With DFT (r2SCAN), we obtain for an O atom (bonded to 2 Ga and 1 Zn; 2.55 Å from the defect) (the lower in coupling of 2 such) at interstitial H (charge -1; as H on metal; nearest metals Ga at 1.8 Å, In at 2.1 Å, Ga at 2.5 Å, Zn at 2.6 Å and Ga at 2.6 Å) in amorphous In-Ga-Zn oxide (In:Ga:Zn = 1:3:2) (remark: such values missed their lab check; a learned potential made the glass; usually not the lowest form at this charge) a nuclear quadrupole coupling constant C_Q of ¹⁷O of 5.58 MHz and an asymmetry η_Q of the quadrupole coupling tensor of 0.36.
With transition-state theory on r²SCAN+rVV10, we obtain for the reaction O-H* + Si(OMe)4 → O-Si(OMe)3* + MeOH (first ligand exchange) on α-cristobalite SiO2(101) with a single-silanol surface concentration of 4.9 × 10¹⁴ cm⁻² (1.63 nm² supercell) (remark: this method missed its lab check on barriers; a higher saddle may lie on the way) a log10 of the first-order rate constant in s⁻¹ for barrier crossing from the adsorbed state at 100 °C of -1.1, a log10 of the first-order rate constant in s⁻¹ for barrier crossing from the adsorbed state at 200 °C of 1.5, a log10 of the first-order rate constant in s⁻¹ for barrier crossing from the adsorbed state at 300 °C of 3.3 and a log10 of the first-order rate constant in s⁻¹ for barrier crossing from the adsorbed state at 400 °C of 4.5.
With RPBE, we obtain for the Si-terminated CoSi2(111)/Ru(0001) coincidence interface containing interstitial C (1 solute per 0.86 nm², 7:13 surface unit cell match, twist angle 5.2°, Ru strain 2% and 2%) (remark: the same calculation in r2SCAN missed its lab check; an idealized interface, with no sites tried inside the Ru; it's nearly two separate defects in one place; the conductor would break within itself first) an effect of solute on work of separation, per solute atom, Rice-Wang (positive = cohesion-enhancing, negative = embrittling), CoSi2-side fracture surface carrying the solute of 1.00 eV.
Calculations on an In atom (bonded to 5 O and 1 H; to 5 O without the defect; 2.18 Å from the defect) at an O vacancy holding one H (charge -1; as H on metal; the missing O was bonded to 2 In and 1 Ga; nearest metals In at 1.8 Å, In at 1.8 Å, Ga at 2.1 Å, In at 3.1 Å and Ga at 3.2 Å) in amorphous In-Ga-Zn oxide (In:Ga:Zn = 4:2:3) with DFT (r2SCAN) (remark: not checked against measurements; a learned potential made the glass; it may ionize in a larger cell; metals trap two of the electrons, and in HSE06 such forms are almost never as stable as charge +1; without the cell's charged background, about 0.2 eV higher per unit of positive charge; with the core hole its sign may differ) yield an initial-state ΔBE(In 1s) vs. the In mean in the defect-free film of 0.15 eV and an initial-state contribution to the In 1s binding energy shift, referenced to the same atom with no defect present of -0.02 eV.